Calculated properties

compound, symmetry, functional, result
La2Cu4Ga3Sn, P-4m2, r2SCAN meta-GGA, mean Bader basin volume (La) 22.2 Å³; mean Bader basin volume (Cu) 16.8 Å³; mean Bader basin volume (Ga) 18.6 Å³; mean Bader basin volume (Sn) 23.3 Å³
V2NiPt5, Pbam, r2SCAN meta-GGA, mean Bader basin volume (V) 9.2 Å³; mean Bader basin volume (Ni) 10.8 Å³; mean Bader basin volume (Pt) 17.0 Å³
ordered Ta0.5Nb0.5Pd, Pmmm, r2SCAN meta-GGA, mean Bader basin volume (Ta) 14.8 Å³; mean Bader basin volume (Nb) 14.4 Å³; mean Bader basin volume (Pd) 17.6 Å³
CuTa2(P2O7)3, P21/c, r2SCAN+U, mean Bader basin volume (Cu) 8.8 Å³; mean Bader basin volume (Ta) 8.9 Å³; mean Bader basin volume (P) 2.8 Å³; mean Bader basin volume (O) 16.2 Å³
Cu(O2)(SeO3), P212121, r2SCAN meta-GGA, mean Bader basin volume (Cu) 12.1 Å³; mean Bader basin volume (Se) 15.6 Å³; mean Bader basin volume (O) 14.8 Å³
MgRh4B4, P42/nmc, r2SCAN meta-GGA, mean Bader basin volume (Mg) 5.8 Å³; mean Bader basin volume (Rh) 15.8 Å³; mean Bader basin volume (B) 7.9 Å³
NiPdTe, Pnma, r2SCAN meta-GGA, mean Bader basin volume (Ni) 11.4 Å³; mean Bader basin volume (Pd) 17.5 Å³; mean Bader basin volume (Te) 21.0 Å³
HfZr5In6, Immm, r2SCAN meta-GGA, mean Bader basin volume (Hf) 19.0 Å³; mean Bader basin volume (Zr) 18.3 Å³; mean Bader basin volume (In) 25.2 Å³
TlCaScCl6, P-31c, r2SCAN+rVV10, mean Bader basin volume (Tl) 32.5 Å³; mean Bader basin volume (Ca) 13.1 Å³; mean Bader basin volume (Sc) 9.7 Å³; mean Bader basin volume (Cl) 34.1 Å³
C2H12N6O8S2Zn, I-42d, r2SCAN+rVV10, mean Bader basin volume (Zn) 10.3 Å³; mean Bader basin volume (C) 4.5 Å³; mean Bader basin volume (O) 16.0 Å³; mean Bader basin volume (N) 17.3 Å³; mean Bader basin volume (H) 2.8 Å³; mean Bader basin volume (S) 3.5 Å³
Ag2Zr(BO3)2, C2/m, r2SCAN meta-GGA, mean Bader basin volume (Ag) 17.9 Å³; mean Bader basin volume (Zr) 9.8 Å³; mean Bader basin volume (B) 1.5 Å³; mean Bader basin volume (O) 13.6 Å³
C7H11N3O4, P21, r2SCAN+rVV10, mean Bader basin volume (C) 7.2 Å³; mean Bader basin volume (H) 6.0 Å³; mean Bader basin volume (O) 15.2 Å³; mean Bader basin volume (N) 15.1 Å³
SrCoGa, P4/nmm, r2SCAN+rVV10, mean Bader basin volume (Sr) 22.2 Å³; mean Bader basin volume (Co) 17.1 Å³; mean Bader basin volume (Ga) 28.4 Å³
CoMnP4O12, C2/c, r2SCAN+U, mean Bader basin volume (Co) 9.1 Å³; mean Bader basin volume (Mn) 10.0 Å³; mean Bader basin volume (P) 2.8 Å³; mean Bader basin volume (O) 15.7 Å³
RbPbSnBr5, C2/c, r2SCAN+rVV10, mean Bader basin volume (Rb) 29.0 Å³; mean Bader basin volume (Pb) 25.8 Å³; mean Bader basin volume (Sn) 25.3 Å³; mean Bader basin volume (Br) 40.8 Å³
Ca3Zn2In4, C2/m, r2SCAN meta-GGA, mean Bader basin volume (Ca) 15.2 Å³; mean Bader basin volume (Zn) 25.2 Å³; mean Bader basin volume (In) 32.3 Å³